Calculated properties

Crystal, Space group, Method, Result
monoclinic Ag2 Hf1 S3, C2/m, r2SCAN, me* at 2° from the (100) plane normal 0.96 m_0; me* at 2° from c 1.5 m_0; b-axis electron effective mass 1.8 m_0
HfZr3O8, P-1, r2SCAN, me* at 9° from the (100) plane normal 1.2 m_0; effective mass of electrons at an angle of 6° to the normal of the ab plane 1.5 m_0; effective mass of electrons at an angle of 8° to the crystallographic b axis 7.4 m_0